Task: estimate the DFT-PBEsol result for K₂PbCl₆ (space group No. 164).
Answer: formation energy -1.31 eV/atom

Q: What does r2SCAN0 give for double perovskite Ba₂LuSbO₆?
A: The computed smallest direct gap is 6.594 eV.